First-principles data

- orthorhombic-phase Hf0.5Zr0.5O2 layer contacted on both sides by W(001), with oxygen added at 6.0 atoms nm⁻², W atom (bonded to 1 O at 1.95 Å, 1 N at 2.08 Å and 6 W at 2.72 to 3.32 Å; bonded to the added N; in the electrode's outer plane that the polarization points away from) at N on O's site (1.3 Å outside the electrode's outer plane that the polarization points away from) in a stack: PBEsol ΔSCF on r2SCAN geometries (remark: atoms' shifts narrowly missed their lab check; one small model of the interface; the stack has a lower, rebuilt form) W 4f binding energy shift with respect to the same atom without the defect -0.10 eV, W 4f initial-state shift referenced to the same atom without the defect -0.11 eV, W 4f ΔBE, final-state part (with defect minus without, same atom) 0.01 eV
- 2H-WSe2 (P63/mmc, hexagonal), v_Se–Nb_W pair, 2H polytype, at the measured lattice, charge -1, atom: W with 5 Se at 2.50 to 2.54 Å and 1 Nb at 3.11 Å, 2.5 Å from the defect: PBEsol ΔSCF on r2SCAN geometries (remark: such values missed their lab check, which had only other elements) ΔBE(W 4f) vs. defect-free bulk -0.50 eV